Calculated properties

| crystal | symmetry | system | method | remark | result |
|---|---|---|---|---|---|
| ordered In₀.₈Ga₀.₂As | I4̄m2 | (1 0 0) surface plane, 6.4 Å thick layer | LDA | doubtful: it includes the strain energy of another functional's geometry | surface energy 0.73 J/m2 |
| Ag₄Ti | Immm | - | EAM (force field) | - | bulk modulus 100 GPa |
| GaNiFeMn | F4̄3m | (1 1 0) surface plane, 6.0 Å thick layer | HISS | - | net magnetic moment 1.76 μB/atom |
| Zn₄Ni₅Ir | P4/mmm | - | PET-OMat-S (machine-learned potential) | without LO-TO splitting | highest zone-center phonon frequency 251 cm-1 |
| Pt₇Sc | Fm3̄m | - | rev-vdW-DF2 | - | density of states within about 0.4 eV of the Fermi level 0.961 states/eV per atom |
| Ti₄C₂PSe | P6̄m2 | - | r2SCAN+SOC | - | density of states within about 0.2 eV of the Fermi level 0.395 states/eV per atom |
| monoclinic TaBiBa₂O₆ | - | Ru on the Bi site, site fraction 1/4 | r2SCAN+D3(BJ) | - | net spin moment of the cell 1 μB; largest spin moment on one atom 0.673 μB |
| AgPd₂Hf | P4/mmm | (1 1 0) surface plane, 12.0 Å thick layer | WC | - | density of states within about 0.2 eV of the Fermi level 0.405 states/eV per atom |
| W₃TaSe₈ | Imm2 | - | LDA | - | density of states within about 0.4 eV of the Fermi level 0.291 states/eV per atom |
| YPt2Al3 | P-3m1 | neutral Y-on-Pt antisite, 54-atom cell, from the pure elements | BEEF-vdW | doubtful: it includes the strain energy of another functional's geometry | formation energy 3.48 eV |
| Cu₄TiHf₂Si₄ | Immm | - | r2SCAN | - | formation energy -0.50 eV/atom |
| RuTi₂ | Cmcm | (0 0 1) surface plane, 11.0 Å thick layer | PET-OMAD-S (machine-learned potential) | - | surface energy 2.19 J/m2 |
| ZnPS₃ | P1̄ | - | HISS | - | mean electron effective mass 0.69 m_e |
| Ni₂PdCoFe₄ | I4mm | (1 0 0) surface plane, 3.6 Å thick layer | r2SCAN | - | density of states within about 0.2 eV of the Fermi level 0.786 states/eV per atom; spin polarisation near the Fermi level -65.81 %; largest spin moment on one atom 3.314 μB |
| YCaSe₂F | P4/nmm | (1 0 0) surface plane, 4.0 Å thick layer | HSE06 | - | ionization energy 5.81 eV |
| TiSn₂ZrTe₈ | C2/m | - | rev-vdW-DF2 | - | formation energy -0.42 eV/atom |